First-principles data

formula, space group, case, method, result, measured
Dy2Pd3Sb4, P4bm, no spin, r2SCAN+rVV10, density ρ 9.48 g/cc; D(E_F) 0.39 per eV per atom, -
CuPtMo2S6, R-3m, -, r2SCAN+rVV10, density ρ 6.16 g/cc; energy relative to competing phases 240 meV atom⁻¹; cohesive energy (E_coh) 4.59 eV per atom; D(E_F) 0.37 per eV per atom, -
Bi2IrVTe6, Pmn21, -, r2SCAN+rVV10, density ρ 8.17 g/cc; energy relative to competing phases 81 meV atom⁻¹; cohesive energy (E_coh) 3.55 eV per atom; D(E_F) 0.13 per eV per atom, -
SrYGaTe4, P2/c, -, r²SCAN, density ρ 5.06 g/cc; energy relative to competing phases 94 meV atom⁻¹; cohesive energy (E_coh) 3.80 eV per atom, -
CoAlB, I-4m2, -, r²SCAN, density ρ 5.58 g/cc; energy relative to competing phases 93 meV atom⁻¹; cohesive energy (E_coh) 5.10 eV per atom; D(E_F) 0.32 per eV per atom, -
WMnB, Cmcm, -, r²SCAN, density ρ 12.04 g/cc; energy relative to competing phases 89 meV atom⁻¹; cohesive energy (E_coh) 6.07 eV per atom; D(E_F) 0.42 per eV per atom, -
zirconium oxycarbonate, P-1, -, r2SCAN+rVV10, density ρ 3.59 g/cc; energy relative to competing phases 72 meV atom⁻¹; cohesive energy (E_coh) 6.70 eV per atom, -
Be4SnS4, P3m1, -, r2SCAN+rVV10, density ρ 3.29 g/cc; energy relative to competing phases 35 meV atom⁻¹; cohesive energy (E_coh) 4.54 eV per atom; D(E_F) 0.05 per eV per atom, -
Th2Pt2Cd, P4/mbm, -, r²SCAN, density ρ 13.38 g/cc; energy relative to competing phases -31 meV atom⁻¹; cohesive energy (E_coh) 5.97 eV per atom; D(E_F) 0.70 per eV per atom, -
Y4TiSb5, P-3m1, -, r2SCAN+rVV10, density ρ 5.95 g/cc; energy relative to competing phases 124 meV atom⁻¹; cohesive energy (E_coh) 4.74 eV per atom; D(E_F) 0.17 per eV per atom, -
FeGeTe3, R3m, -, r2SCAN+rVV10, density ρ 6.55 g/cc; energy relative to competing phases 59 meV atom⁻¹; cohesive energy (E_coh) 3.33 eV per atom; D(E_F) 0.52 per eV per atom, -
Nb4Si, P4bm, -, r²SCAN, density ρ 7.74 g/cc; energy relative to competing phases 83 meV atom⁻¹; cohesive energy (E_coh) 6.39 eV per atom; D(E_F) 0.85 per eV per atom, Nb4Si (hexagonal): density 8.01 g/cm³ (theoretical density)
MnFe2CoBe8, P-4m2, -, r²SCAN, density ρ 4.72 g/cc; energy relative to competing phases 44 meV atom⁻¹; cohesive energy (E_coh) 4.20 eV per atom; D(E_F) 0.36 per eV per atom, -
Ca2AlAsO6, Cc, non-spin-polarized, r²SCAN, density ρ 4.54 g/cc; cohesive energy (E_coh) 5.43 eV per atom, -
SiN2O7, P-1, -, r2SCAN+rVV10, density ρ 2.24 g/cc; energy relative to competing phases 29 meV atom⁻¹; cohesive energy (E_coh) 4.47 eV per atom, -
CrSiTeO7, P-1, -, r2SCAN+rVV10, density ρ 4.77 g/cc; energy relative to competing phases 52 meV atom⁻¹; cohesive energy (E_coh) 5.05 eV per atom; D(E_F) 0.07 per eV per atom, -
Sb3S4, P2_1/m, -, r2SCAN+rVV10, density ρ 4.55 g/cc; energy relative to competing phases 33 meV atom⁻¹; cohesive energy (E_coh) 3.23 eV per atom, -
ZnAl2Si2, P4_2/nmc, -, r²SCAN, density ρ 2.95 g/cc; energy relative to competing phases 139 meV atom⁻¹; cohesive energy (E_coh) 3.46 eV per atom; D(E_F) 0.22 per eV per atom, -
HfFe3Ag2As4, Pm, -, r2SCAN+rVV10, density ρ 8.58 g/cc; energy relative to competing phases 73 meV atom⁻¹; cohesive energy (E_coh) 4.25 eV per atom; D(E_F) 0.40 per eV per atom, -
PtAu2ZrO5, Pmn2_1, -, r2SCAN+rVV10, density ρ 10.24 g/cc; energy relative to competing phases 89 meV atom⁻¹; cohesive energy (E_coh) 5.21 eV per atom; D(E_F) 0.12 per eV per atom, -
BaZnSb2O5, Pnma, -, r²SCAN, density ρ 5.47 g/cc; energy relative to competing phases 70 meV atom⁻¹; cohesive energy (E_coh) 4.37 eV per atom, -
LiTa3N4, Pnnm, -, r²SCAN, density ρ 12.48 g/cc; energy relative to competing phases 8 meV atom⁻¹; cohesive energy (E_coh) 6.95 eV per atom; D(E_F) 0.05 per eV per atom, -
HgCd2O3, R-3m, -, r²SCAN, density ρ 8.68 g/cc; energy relative to competing phases 7 meV atom⁻¹; cohesive energy (E_coh) 2.83 eV per atom, -
Ag2OF, P-3m1, -, r²SCAN, density ρ 7.64 g/cc; energy relative to competing phases 42 meV atom⁻¹; cohesive energy (E_coh) 2.98 eV per atom; D(E_F) 0.28 per eV per atom, -